When an O vacancy near the interface of amorphous ZrO2 on amorphous Al2O3 (0.6 Å into the amorphous ZrO2 from interface 1) is calculated with r2SCAN (remark: one site in one model; the glass itself may hold the carrier; the same calculation in HSE06 missed its lab check), the E(+1/0) − EV, with EV of amorphous ZrO₂ is 3.28 eV.